First-principles data

According to SevenNet-l3i5 (machine-learned potential), strontium tin oxide (space group No. 74) (biaxially strained by +2% in the (100) plane, cell otherwise fixed) has a strain energy of 11.51 meV atom⁻¹ and an average of the two in-plane principal stresses (tension taken as positive) of 6.391 GPa.